Simulation summary

When an In atom (neighbours O at 2.15, 2.15, 2.19, 2.19, 2.23 and 2.24 Å; nearest metal Ga at 2.96 Å; 4.83 Å from the defect) at an O vacancy (charge +1; the missing O was bonded to 1 In, 1 Ga and 1 Zn; nearest metals Ga at 1.7 Å, Zn at 2.1 Å, In at 2.2 Å, Zn at 2.8 Å and Zn at 3.0 Å) in InGaZnO₄ (amorphous) is calculated with LAK on r2SCAN geometries (remark: not checked against measurements; a learned potential made the glass; the isotropic part lacks core polarization; this form is never the stable one in HSE06), the a_iso(¹¹⁵In) is 30.0 MHz, the ¹¹⁵In HFCC (smallest-magnitude principal component) is 28.6 MHz, the ¹¹⁵In hyperfine interaction along the principal axis of second-strongest coupling is 28.7 MHz and the ¹¹⁵In A-tensor principal value (largest by absolute value) is 32.7 MHz.

When dimethylbis(methylcyclopentadienyl)hafnium adsorbed on a full inhibitor layer of acetic acid (bound by AcOH + OH* → C2H3O2* + H2O; 3.4 per nm²), less one molecule per cell, on amorphous SiO₂ with 4.1 OH/nm² (1.45 nm² surface unit cell) is calculated with ωB97M-V//r2SCAN+rVV10 (remark: not checked against measurements; one patch of a glass that a learned potential made; the slab has a lower form), the molecular ΔE_ads (negative for binding) is -0.90 eV.